Calculated properties

We ran LAK + Boltzmann transport with a constant mean free path on ReAl12 in No. 204 (r2SCAN lattice parameters and atomic positions) (remark: the same calculation in r2SCAN missed its lab check) and found that its 295 K Hall concentration (unsigned, from the mean Hall coefficient) is 0.667 ×10²² cm⁻³ and its μ_H(295 K) per nm of mean free path is 3.92 cm2/V·s.
When the aqueous equilibrium [YF4(H2O)3]⁻ + F⁻ ⇌ [YF5(H2O)]²⁻ + 2 H2O is calculated with PBE0-D3(BJ)/SMD//B3LYP-D4 with 12 explicit outer waters (remark: the same calculation in ωB97M-V/SMD missed its lab check; the method's mean absolute error on like measurements is 2.2 log units), the decadic logarithm of the complexation constant at 25 °C is -1.1.
When the reaction NbI5(g) + 17/3 SiH4(g) → NbSi2(s) + 2/3 SiHI3(g) + 3 SiH3I(g) + 13/2 H2(g) is calculated with ωB97M(2) with measured sublimation enthalpies and rev-vdW-DF2's formation energy of the solid (remark: the same calculation in ωB97M-V missed its lab check), the reaction enthalpy at 298 K is -2.63 eV.
When the removal of one surface atom as AlF3(g) on initially clean amorphous Al2O3 with 7.2 O atoms per nm² each replaced by 2 F (1.11 nm² supercell) is calculated with r2SCAN+rVV10 (remark: not checked against measurements; a rebuilt layer, which a real surface needn't reach; an upper bound; one patch of a glass that a learned potential made; the slab may be too thin), the minimum removal energy over the sites sampled, any ligands coming from the surface is 5.47 eV.
We ran B2GP-PLYP-D3(BJ)//ωB97X-D3(BJ) on the gas-phase dipolar dissociation e⁻ + Ru(CO)4(N2) → Ru(CO)4⁻ + N2⁺ + e⁻ (remark: not checked against measurements) and found that its thermochemical threshold at 0 K is 13.97 eV.
We ran PBE0-D3(BJ)//ωB97X-D3(BJ) on the gas-phase dissociative electron attachment e⁻ + Mg(NH2)(OiPr) → Mg(OiPr)⁻ + NH2 (remark: not checked against measurements) and found that its thermochemical threshold at 0 K is 2.13 eV.
We ran ωB97X-D3(BJ) on gaseous TiF(OH)⁺ (doublet, cation of: fluoro(hydroxo)titanium) and found that its harm. freq. (mode 1/6, ascending) is 132 cm^-1, its harm. freq. (mode 2/6, ascending) is 496 cm^-1, its harm. freq. (mode 3/6, ascending) is 504 cm^-1, its harm. freq. (mode 4/6, ascending) is 786 cm^-1, its harm. freq. (mode 5/6, ascending) is 901 cm^-1 and its harm. freq. (mode 6/6, ascending) is 3852 cm^-1.
We ran ωB97M-V//ωB97X-D3(BJ) on gaseous WH2F2 (name: difluorodihydridotungsten) (remark: a ground state's spin is unsure) and found that its ground state multiplicity M is 3.
When (CH3)2NNH2(a) → CH3N(CH2)NH2(a) + H(a) on the Rh(111) facet is calculated with r2SCAN+rVV10//rev-vdW-DF2 (remark: not checked against measurements; the slab's lower magnetic state isn't used), the surface reaction energy ΔE, each adsorbate in its own cell is -0.35 eV.
When Zn-substituted GaAs (F-43m, Ga-site dopant fraction 6.25%, dopant concentration 1.4×10²¹ cm⁻³) (periodic neutral impurities, r2SCAN lattice of the undoped host, spin-orbit coupling neglected) is calculated with HSE06 on r2SCAN geometries (remark: not checked against measurements), the energy of the L valley above the CBM (undoped) is 0.414 eV and the doping-induced shift of the L valley relative to the conduction band edge is -0.007 eV.
We ran HSE06 on substitutional magnesium on the indium site in bixbyite In2O3 (In site with C2 symmetry, charge state +1) and found that its d(Mg–O) for the 2 closest O atoms is 2.05 angstrom, its stretching force constant between magnesium and each of its 2 nearest oxygen atoms is 3.0 eV/Å², its distance from Mg to each of its 3rd to 4th closest O neighbors is 2.09 angstrom, its k_stretch(Mg–O) for the 3rd–4th nearest O is 2.7 eV/Å², its distance from Mg to each of its 5th through 6th closest O neighbors is 2.13 angstrom and its radial spring constant between magnesium and the 5th to 6th closest oxygen atoms is 1.0 eV/Å².
When Ge randomly substituted for Si in MoSi2 in No. 139 (concentration 9% on the silicon sublattice, 5.8 per 100 sites overall) is calculated with PBEsol, the minimum Ge–Ge nearest-neighbor distance is 2.64 angstrom, the minimum interatomic distance r_min for Ge-Mo pairs is 2.59 angstrom, the minimum interatomic distance r_min for Ge-Si pairs is 2.60 angstrom, the minimum Mo–Mo nearest-neighbor distance is 3.17 angstrom, the minimum interatomic distance r_min for Mo-Si pairs is 2.55 angstrom and the minimum Si–Si nearest-neighbor distance is 2.56 angstrom.
We ran HSE06 + Boltzmann transport with a constant relaxation time on BaSn in No. 63 (relaxed using the r2SCAN functional, c the shortest axis and b the longest) (remark: the same calculation in r2SCAN missed its lab check on Hall coefficients for a constant mean free path; the mean Hall coefficient's sign depends on the scattering that is assumed; so anisotropic that a polycrystal's value can lie far from the mean) and found that its ordinary Hall coefficient R_0 at 295 K in a weak field parallel to a (negative for electron-like carriers) is 11.7 ×10⁻¹⁰ m³/C, its ordinary Hall effect (OHE) coefficient in a weak b-axis magnetic field at 295 K (negative for electrons) is 89.1 ×10⁻¹⁰ m³/C, its ordinary part of the weak-field Hall coefficient at 295 K for H//c (R_H < 0 if electron-like) is -10.7 ×10⁻¹⁰ m³/C and its ordinary ⟨R_H⟩ (295 K, B → 0, orientation average) is 30.1 ×10⁻¹⁰ m³/C.
We ran r2SCAN on PBEsol geometries on P randomly substituted for Si in CoSi in No. 198 (concentration 24% on the silicon sublattice, 12.0 per 100 sites overall) and found that its approx. Co share of PDOS(E_F) is 91 %, its approx. Si share of PDOS(E_F) is 5 % and its approx. P share of PDOS(E_F) is 4 %.
We ran HISS on F on O's site in amorphous InGaZnO4 (at an O site originally bonded to Zn at 1.96 Å, In at 2.03 Å, In at 2.08 Å, Fermi level at the conduction band minimum, against ½F2 and ½O2) (remark: a learned potential made the glass; not checked against measurements; one site in one model) and found that its formation energy in charge state +1 is -0.29 eV.
When the ligand transfer O* + SOCl2 → O-SOCl* + Cl*, which hands Cl to a top Hf atom (originally bonded to 6 O) on adsorbate-free m-HfO2(-111) (1.31 nm² supercell) is calculated with rev-vdW-DF2//r2SCAN+rVV10 (remark: not checked against measurements; a higher saddle may lie on the way; the ligand ends on another atom; the saddle covers only a later part of the step; the saddle covers only part of the step), the reverse activation energy is 1.72 eV.
When the reaction HfCl4 → HfCl3* + Cl* (dissociative adsorption) on bare rutile TiO2(110) (1.15 nm² supercell) is calculated with r2SCAN+rVV10 (remark: this method missed its lab check on barriers; sensitive to the slab's thickness), the activation barrier from the adsorbed state is 0.38 eV, the E_TS relative to separated reactants is -1.84 eV, the reverse activation energy is 0.01 eV and the overall energy barrier (largest rise from any state to a later one) is 0.38 eV.
When a shorted capacitor of polar (Pca21) Hf0.5Zr0.5O2 (001) between Ti-ended TiN(111) electrodes (8 cation planes thick, ordered alloy, rock-salt TiN strained to fit the film, abrupt single-domain model, polarization counted from cubic fluorite, with 1 O removed for each outermost cation at its top interface, polarized toward the top interface, planes counted from the interface that the polarization points away from) is calculated with r2SCAN+rVV10 (remark: not checked against measurements), the mean Bader charge per cation in cation plane 1 is 2.18 e, the mean Bader charge per cation in cation plane 2 is 2.67 e, the mean Bader charge per cation in cation plane 3 is 2.67 e, the mean Bader charge per cation in cation plane 4 is 2.67 e, the mean Bader charge per cation in cation plane 5 is 2.67 e and the mean Bader charge per cation in cation plane 6 is 2.66 e.
We ran PBEsol on Cu3Sn in No. 194 (remark: not checked against measurements) and found that its ballistic conductance per unit area across the (0001) plane is 0.728 ×10¹⁵ S/m², its ballistic conductance per unit area across the (10-10) plane is 0.750 ×10¹⁵ S/m², its ballistic conductance per unit area across the (11-20) plane is 0.770 ×10¹⁵ S/m², its ballistic conductance per unit area across the (10-11) plane is 0.779 ×10¹⁵ S/m² and its ballistic conductance per area, mean over all planes is 0.768 ×10¹⁵ S/m².
When Pt at the coincidence interface of Mo(001) with TiN(001) (one solute atom per 0.79 nm², matched at 8:9 surface cells, rotated by 45°, TiN strained by -0.7% and -0.7%) is calculated with r2SCAN (remark: not checked against measurements; an idealized interface, with no sites tried inside the TiN), the segregation energy at the most stable site, relative to a substitutional site in bulk Mo (negative = favorable segregation) is -2.87 eV.
We ran scalar-relativistic r2SCAN on the molybdenum–indium neutral-atom pair in isolation (state: lowest found, energy reference: free atoms) (remark: not checked against measurements) and found that its interaction energy at a separation of 0.8 Å is 586.3 eV, its interaction energy at a separation of 0.9 Å is 358.0 eV, its interaction energy at a separation of 1 Å is 228.2 eV, its interaction energy at a separation of 1.1 Å is 150.3 eV, its interaction energy at a separation of 1.2 Å is 101.0 eV and its interaction energy at a separation of 1.3 Å is 68.30 eV.
When a freestanding (100)-oriented film of rocksalt MgO (Fm-3m, 8 cation layers thick) (2×2 cell, with 1 × (3 O replaced by 2 N) on each face per 35 Å² cell) is calculated with one-shot HSE06 on r2SCAN+rVV10 orbitals and geometries (remark: not checked against measurements), the surface energy γ (mean of both faces, relative to the crystal and free NH3 and H2O at 0 K) is 5.0 J/m^2, the energy relative to the bulk rock salt (Fm-3m) phase and free NH3 and H2O at 0 K is 678.9 meV per cation, the ΔE per 3 O → 2 N substitution (vs. bare film, NH3 in, H2O out, negative if favorable) is 8.718 eV and the ionization energy shift with respect to the bare film (referenced to the bulk band edge, average of both faces) is 1.15 eV.
When GaN (hexagonal, P63mc) with 6.25% Be occupancy on the Ga site (2.7×10²¹ cm⁻³) (ordered neutral dopants, r2SCAN lattice parameters of the pristine host, site symmetry 3m) is calculated with r2SCAN (remark: not checked against measurements), the average Be nearest-neighbor distance is 1.845 angstrom, the shortest Be nearest-neighbor distance is 1.800 angstrom, the maximum Be–ligand bond length is 1.860 angstrom, the Be offset from the regular lattice position is 0.04 angstrom and the average first-shell distance around the replaced atom in the undoped lattice is 1.948 angstrom.
When As on Zr's site in monoclinic ZrO2 in P21/c (charge -2, spin 1/2, about C1 symmetry, nucleus: As with 2 O at 1.84 to 1.85 Å, part of the defect and with the most spin) is calculated with PBEsol on HSE06 geometries (remark: this charge is never the stable one), the C_Q(⁷⁵As) is -196 MHz and the spin-up minus spin-down electron count in the atom's Voronoi cell is 0.514 electrons.
When the reaction [C2H3O2]* + Hf(NO3)4 → NO3* + [C2H3O2]Hf(NO3)3 at a full inhibitor layer of acetic acid (bound by AcOH + OH* → C2H3O2* + H2O; 3.4 per nm²) on amorphous SiO2 surface bearing 4.1 OH groups per nm² (A = 1.45 nm², P = 10 Pa) is calculated with transition-state theory on ωB97M-V//r2SCAN+rVV10 (remark: not checked against measurements; an unconfirmed saddle; one patch of a glass that a learned potential made; the slab has a lower form; with estimated vibrations), the decadic logarithm of the rate coefficient in s⁻¹ for reaction out of the adsorbed state at 250 °C is -4.8.
When the phosphorus–tellurium neutral-atom pair in isolation (lowest state found, impact parameter b = 0, vs. E_cm) is calculated with scalar-relativistic LDA (remark: not checked against measurements), the classical turning point at 1 eV is 1.745 angstrom, the classical turning point at 3 eV is 1.689 angstrom, the classical turning point at 10 eV is 1.557 angstrom, the classical turning point at 30 eV is 1.357 angstrom, the classical turning point at 100 eV is 1.067 angstrom and the classical turning point at 300 eV is 0.809 angstrom.
When ferroelectric orthorhombic (Pca2_1) HfO2 with 1.56% uncompensated oxygen vacancies (per O site) ((001) film at -2% biaxial strain, Hf32O63 cell, uniform polarization reversal with oxygen crossing the cation planes, through Pbcm) is calculated with r2SCAN+rVV10 (remark: this method missed its lab check; real films switch at far lower fields), the intrinsic coercive field for forward switching, from the steepest slope of the energy path is 20.9 MV/cm and the intrinsic coercive field from the maximum slope of the switching path, backward is 21.2 MV/cm.
When aqueous-phase Si–Ge bond scission by HF + H3O⁺ in the SiGe model cluster Si(GeH3)(OH)2-GeH3 (3 extra explicit H2O, [preassociated etchant] = 1 M, associative mechanism) is calculated with ωB97M-V/SMD//B3LYP-D4 (remark: this method missed its lab check), the Gibbs free energy of the reactant complex relative to the separated reactants at 25 °C is 17.6 kJ mol⁻¹, the Gibbs free energy of the first transition state (Si-F bond formation and H transfer) relative to the separated reactants at 25 °C is 65.6 kJ mol⁻¹, the relative free energy ΔG of the adduct IM1 at 25 °C (separated reactants taken as zero) is 60.4 kJ mol⁻¹, the Gibbs free energy of TS2 (Si–Ge bond cleavage) relative to the separated reactants at 25 °C is 69.8 kJ mol⁻¹, the Gibbs free energy change at 25 °C from the separated reactants to the second intermediate, with the bond broken and a new group bonded to the central atom is 58.6 kJ mol⁻¹ and the ΔG of the product complex vs. separated reactants (25 °C) is -98.3 kJ mol⁻¹.
When gaseous Cu(acac)(CO)⁻ (doublet, anion of: (acetylacetonato)(carbonyl)copper) is calculated with ωB97X-D3(BJ) (remark: the ion is at best metastable), the zero-point energy is 3.215 eV.
We ran rev-vdW-DF2//r2SCAN+rVV10 on the reaction C2H5* + H* → C2H6(g) (recombinative desorption) at the two atoms of one dimer (In-C2H5 and P-H) on otherwise clean InP(001)-2×4 with mixed dimers (2.77 nm² cell) (remark: r2SCAN+rVV10 missed its lab check on barriers; a higher saddle may lie on the way; the surface rearranged as it relaxed) and found that its E_a is 1.47 eV and its ΔE‡_rev (adsorbed products) is 1.81 eV.
We ran r2SCAN-D4//ωB97X-D3(BJ) on the gas-phase dissociative electron attachment e⁻ + SnH3(OSiMe3) → SnH3⁻ + OSiMe3 (remark: not checked against measurements) and found that its thermochemical threshold at 0 K is 1.98 eV.
When the gas-phase H-atom attack on Cu(dmap)2 that leaves Cu(CH3N(CH2)CH2CH(CH3)O)(dmap) and releases H2 (dmap: 1-dimethylamino-2-propoxide) is calculated with ωB97X-D3(BJ), the entropy of reaction at 298 K and 1 bar is 14.5 J/(mol K) and the ZPE contribution to the enthalpy of reaction is -4.8 kJ mol⁻¹.